Calculated properties

clean Mo(110) surface, F atom (bonded to 3 Mo of the surface; one of 3 alike) of reacted NF3 (split into N (on Mo) and 3 × F (on Mo)), θ = 0.89 nm⁻² by r2SCAN+rVV10 (remark: other products may be lower) -> minimum F–Mo bond distance to the substrate 2.13 Å, d_max(F–Mo_surf) 2.32 Å, height along the surface normal, measured from the adsorbate-free slab's topmost heavy atom 1.5 Å
beta-Si3N4 (P63/m), Zn on Si's site, charge 0, spin 1, about Cs symmetry, nucleus: Si with 4 N at 1.72 to 1.75 Å, 1.75 Å from the atom with the most spin, mean of 2 alike by DD-PBE0 on HSE06 geometries -> local spin population from Voronoi analysis 0.003 electrons
LaF3(0001) surface, reaction La* + 3 F* + 3 H2(g) → La vacancy + LaH3(g) + 3 HF(g) at a top La atom (originally bonded to 9 F), simulation cell with a 1.33 nm² cross-section parallel to the surface by r2SCAN+rVV10 (remark: this method missed its lab check on which materials etch) -> overall ΔE per removed atom 13.98 eV
amorphous In-Ga-Zn-O (In:Ga:Zn = 1:1:2), Ga atom (bonded to 4 O at 1.81 to 1.90 Å), non-defective cell, melt-quench realization 3 by r2SCAN with semicore states (remark: such values missed their lab check; a learned potential made the glass) -> NQCC C_Q for Ga-71 33.3 MHz
gaseous BMe(OMe), name: methoxo(methyl)boron by ωB97X-D3(BJ) -> B–C interatomic distance (central atom to ligand) 1.568 Å, internuclear separation R(B–O) 1.336 Å, C-B-O bond angle 124 deg
diamond cubic Si (Fd-3m), Al-vacancy complex (VSi–AlSi), charge +1, atom: Al with 6 Si at 2.77 to 2.83 Å, part of the defect by PBEsol ΔSCF on r2SCAN geometries (remark: such values missed their lab check, which had only other elements; HSE06 may give another structure; one k-point can split like atoms by about 0.3 eV; less sure, as charge may have moved towards the hole) -> Al 2p binding energy minus that of aluminum substituting for silicon in charge state -1 1.91 eV
baddeleyite-type HfO2, Co on the Hf site (CoHf), total magnetic moment 3 μB for q = +2 and 2 μB for q = +1, metastable configuration at q = +1 by HISS (remark: the same atoms are lower as another defect; the spin is unsure; a lower electronic state was found; the host also self-traps holes; such values missed their lab check) -> vertical absorption energy for exciting a valence band electron to the defect at charge +2 2.11 eV
Ti2AlC (P63/mmc), Ag on the Al site (AgAl) by r2SCAN (remark: not checked against measurements) -> dissolution energy of Ag with elemental bulk Ag and Al as reference states 1.41 eV
gas-phase electron-impact dissociative ionization e + TaO(NH2) → Ta(NH2)⁺ + O + 2e by B2GP-PLYP-D3(BJ)//ωB97X-D3(BJ) (remark: not checked against measurements; a ground state's spin is unsure) -> reaction threshold energy from thermochemistry at 0 K 15.03 eV
rutile SnO2, H–Zn complex (H_i–Zn_Sn), charge -1, atom: O with 1 H at 0.99 Å, 2 Sn at 2.10 to 2.14 Å and 1 Zn at 2.35 Å, 1.0 Å from the defect by r2SCAN ΔSCF (remark: such values missed their lab check) -> O 1s XPS chemical shift relative to the defect-free host 1.19 eV, initial-state O 1s binding-energy shift with respect to the pristine crystal 0.66 eV, final-state contribution to the O 1s core-level shift relative to the perfect crystal 0.53 eV
reaction AlCl3(CO)(g) + e⁻ → AlCl2(CO)(g) + Cl⁻(g) by CCSD(T)//ωB97X-D3(BJ) (remark: not checked against measurements) -> reaction threshold energy from thermochemistry at 0 K 1.64 eV
initially bare Cu(111), then modified (added F: 1.5 per nm²), recoil ejection of F from the surface, kick along the outward normal to the F atom, which has 3 F-Cu bonds to the surface and is outermost, 0.66 nm² cell at 0 K by r2SCAN (remark: this method missed its lab check on differences between elements' cohesive energies) -> rigid dissociation energy for loss of neutral F (no atoms relaxed) 4.15 eV
gas-phase reaction Cu(NEt2) → CuH + EtN=CHMe by ωB97M-V//PBE0-D3(BJ) (remark: not checked against measurements) -> ΔH‡_298K for a single step 132.6 kJ/mol, Δ‡G (one step, 298 K, 1 bar) 133 kJ/mol, Δ‡G (one step, 500 K, 1 bar) 134 kJ/mol, Δ‡G (one step, 700 K, 1 bar) 134 kJ/mol
amorphous gallium-zinc oxide (1:2 Ga:Zn), Zn atom (bonded to 4 O; 3.97 Å from the defect) at interstitial H (charge -1; as a hydroxyl; nearest metals Ga at 2.3 Å, Zn at 2.3 Å, Zn at 2.4 Å, Zn at 2.6 Å and Zn at 2.7 Å) by LAK on r2SCAN geometries (remark: such values missed their lab check; a learned potential made the glass; metals trap two of the electrons, and in HSE06 such forms are almost never as stable as charge +1; includes a lasting rearrangement of the glass) -> zinc-67 quadrupolar coupling C_Q 36.5 MHz
YAgPb (P-62m), r2SCAN structure by PBEsol + Boltzmann transport with a constant mean free path (remark: the same calculation in r2SCAN missed its lab check; so anisotropic that a polycrystal's value can lie far from the mean) -> ordinary low-field Hall coefficient RH for B ∥ a at 295 K (negative for electrons) -30.4 ×10⁻¹⁰ m³/C, low-field ordinary Hall coeff. (295 K, B ∥ c, n-type negative) 84.3 ×10⁻¹⁰ m³/C, ordinary ⟨RH⟩ (295 K, B → 0, orientation average) 7.83 ×10⁻¹⁰ m³/C
polar Pca2₁ ZrO2 with cation-site fractions of 6.25% Gd and 6.25% Nb, σ = 0, Zr28Gd2Nb2O64 SQS (one configuration), monodomain, direction 1 = longest axis, direction 3 = +P defined from the fluorite structure by PBEsol (remark: not checked against measurements) -> stiffness coefficient C11 345 GPa, stiffness coefficient C22 365 GPa, stiffness coefficient C33 351 GPa, stiffness coefficient C23 122 GPa, stiffness coefficient C13 107 GPa, stiffness coefficient C12 138 GPa
Si2N2O (Cmc21), H–P complex (H_i–P_Si), C1 geometry, q = 0 by r2SCAN -> hydrogen–phosphorus bond distance in the defect center 1.417 Å, total spin moment m_spin 0 μ_B
CaCoSi (P4/nmm), crystal structure from r2SCAN by LAK (remark: without dispersion, so weakly bound layers or chains may lie too far apart) -> mean Fermi velocity vF 5.00 ×10⁵ m/s
a-Al2O3 (7.2 OH/nm²), bis(ethylbenzene)molybdenum adsorbed on a full inhibitor layer of aniline (bound by aniline + OH* → C6H6N* + H2O; 4.5 per nm²), cell footprint 1.11 nm² by rev-vdW-DF2//r2SCAN+rVV10 (remark: not checked against measurements; crowded by its periodic images; one patch of a glass that a learned potential made; the slab has a lower form) -> E_ads of the molecule (negative = bound) -0.66 eV
Al3Sc (Pm-3m), Ni on the Sc site (NiSc) by r2SCAN -> Bader charge on Ni -2.22 e, local magnetic moment on Ni 0.0 μ_B, Ω_rel -5.0 Å3, shortest Ni-Al interatomic distance 2.39 Å
2H-AlN, Si on the N site (SiN), charge +1, spin 1, about Cs symmetry, nucleus: N with 4 Al at 1.87 to 1.91 Å, 3.14 Å from the atom with the most spin, mean of 2 alike by HSE06 -> isotropic hyperfine parameter A_iso of ¹⁴N 6.25 MHz, ¹⁴N anisotropic hyperfine constant b (A∥ = a + 2b) 2.04 MHz, ¹⁴N nuclear quadrupole coupling constant 0.26 MHz, nuclear quadrupole coupling asymmetry η 0.82, local spin population from Voronoi analysis 0.075 electrons, PAW-sphere s spin population of the atom 0.005 electrons
amorphous In-Ga-Zn-O (In:Ga:Zn = 3:1:2), O atom (bonded to 4 In; 2.75 Å from the defect) at an O vacancy holding one H (charge -1; as H on metal; the missing O was bonded to 3 In and 1 Zn; nearest metals In at 1.7 Å, In at 2.1 Å, In at 2.5 Å, In at 2.7 Å and Zn at 3.7 Å) by HSE06 on r2SCAN geometries (remark: such values missed their lab check; a learned potential made the glass; it may ionize in a larger cell; metals trap two of the electrons, and in HSE06 such forms are almost never as stable as charge +1) -> ¹⁷O QCC (C_Q) 2.78 MHz
clean TiN(100), MoOCl4 adsorbed on a full inhibitor layer of butanethiol (bound by BuSH → C4H9S* + ½ H2; 5.6 per nm²), cell footprint 1.78 nm² by r2SCAN+rVV10 (remark: not checked against measurements; its electronic state is in doubt; the adsorbed precursor is ionized, so this holds only at about one per cell; the reference layer relaxed to a lower form) -> E_ads of the molecule (negative = bound) -1.19 eV
amorphous InGaZnO4 with a low mass density of 5.24 g cm⁻³, O atom (bonded to 1 In and 2 Ga at 1.80 to 2.13 Å), non-defective cell, melt-quench realization 1 by r2SCAN (remark: such values missed their lab check; a learned potential made the glass) -> ¹⁷O QCC (C_Q) 4.62 MHz, asymmetry parameter of the nuclear quadrupole interaction 0.66
Lu-substituted polar orthorhombic ZrO2 with Lu on 12.5% of cation sites and 3.12% of the O sites vacant to compensate it, zero external stress, single Zr28Lu4O62 SQS cell, concerted ferroelectric switching via tetragonal geometry by PBEsol (remark: the same calculation in r2SCAN+rVV10 missed its lab check; real films switch at far lower fields) -> Ec,int from the path's maximum slope, forward direction 7.2 MV/cm, homogeneous-switching coercive field from the path's steepest slope, backward 8.0 MV/cm
gas-phase reaction Hf(NiPr2)4 → HfH(NiPr2)3 + iPrN=CMe2 by r2SCAN-D4//PBE0-D3(BJ) (remark: not checked against measurements) -> reaction enthalpy change, ΔH_rxn (298 K) 123.2 kJ/mol
SiC/Ru(0001) by r2SCAN+rVV10//rev-vdW-DF2 (remark: the same calculation in rev-vdW-DF2 missed its lab check) -> ΔE_form with CH4, SiH4 and H2 gases as the energy reference 0.28 eV
splitting of adsorbed SiHI into adsorbed SiI and one hydrogen adatom on the silicon-terminated (210) face of TiSi (axis lengths b < c < a) by optB88-vdW//rev-vdW-DF2 (remark: the same calculation in rev-vdW-DF2 missed its lab check) -> activation energy (Ea) relative to the adsorbed reactant state 0.47 eV
Mo segregated at the Σ5 (310)[001] symmetric tilt grain boundary in fcc Rh, substitutional at a Rh site 2.3 Å from the GB plane, one solute per 0.91 nm² by r2SCAN (remark: this method missed its lab check) -> E_seg vs. substitutional solute in bulk Rh (E_seg < 0: segregation favored) -0.04 eV
the gas-phase dissociative electron attachment e⁻ + SnMe(SiH3) → SnMe⁻ + SiH3 by B2GP-PLYP-D3(BJ)//ωB97X-D3(BJ) (remark: not checked against measurements) -> reaction threshold energy from thermochemistry at 0 K 1.37 eV
In solute atom at a CSL interface of Cu(111) and Ru(0001), 0.72 nm² of interface per solute atom, supercell with 13:12 surface cells, rotation angle 16.1°, in-plane strains in Ru of -2.7% and -2.7% by r2SCAN (remark: not checked against measurements; an idealized interface, with no sites tried inside the Ru; the conductor would break within itself first) -> impurity segregation energy at the cleaved Ru surface with respect to a substitutional site in the Cu bulk (negative values favour segregation) -1.06 eV
gas-phase reaction SiH3 → SiH2 + H by a collision-limit estimate on r2SCAN-D4//PBE0-D3(BJ) (remark: not checked against measurements) -> log10 of an upper bound on the high-pressure rate constant in s⁻¹ at 200 °C -18.9, log10 of an upper bound on the high-pressure rate constant in s⁻¹ at 300 °C -12.8, log10 of an upper bound on the high-pressure rate constant in s⁻¹ at 400 °C -8.5